Computed values

Within HSE, substitutional technetium on the gallium site in GaP (charge -1, spin 1/2, about C3v symmetry, nucleus: Ga with 4 P at 2.34 to 2.37 Å, 3.93 Å from the atom with the most spin, mean of 3 alike) is found to have an integrated spin magnetization in the atom's Voronoi volume of 0.034 electrons, a spin-up minus spin-down s occupation in the atom's PAW sphere of 0.015 electrons, a site-projected net spin of p character (PAW sphere) of 0.014 electrons and a d-orbital spin population in the atom's PAW sphere of 0.004 electrons.

Within PBEsol ΔSCF on r2SCAN+rVV10 geometries, a surface O atom (bonded to 3 La, and to Si of the adsorbate; 0.5 Å above the adsorbate-free surface's top heavy atom) beside reacted Si2H6 (split into SiH3 (on O) and SiH3 (on La)) on unfunctionalized (0001) face of hexagonal La2O3 (adsorbed at an areal density of 0.83/nm²) (remark: its lab check passed, but had no case like this; other products may be lower; a little less sure, as it converged slowly) is found to have a binding energy Eb of the oxygen 1s level with respect to the vacuum level of the surface without adsorbates (calibrated to one measured line) of 535.52 eV.

An O atom (bonded to 1 In, 1 Ga and 1 Zn; 3.14 Å from the defect) at an O vacancy holding one H (charge -1; as H on metal; the missing O was bonded to 1 In and 2 Zn; nearest metals Zn at 1.8 Å, In at 1.9 Å, Zn at 1.9 Å, In at 3.1 Å and Ga at 3.5 Å) in amorphous 3:1:2 indium-gallium-zinc oxide was studied in r²SCAN (remark: such values missed their lab check; a learned potential made the glass; it may ionize in a larger cell; metals trap two of the electrons, and in HSE06 such forms are almost never as stable as charge +1), where its ¹⁷O quadrupole coupling constant (C_Q) equals 5.20 MHz and its η (EFG) equals 0.89.

Within RPBE//rev-vdW-DF2, adsorbed HCOOH → adsorbed CHOH + adsorbed O on Ru(10-15) bearing 1.2 adsorbed chd per nm² (1.69 nm² cell, chd: 1,3-cyclohexadiene) (remark: the clean surface was searched harder than the layer; the clean surface's cell may differ in width) is found to have a ΔΔE_TS (covered − clean, each vs. gas phase) of 0.04 eV.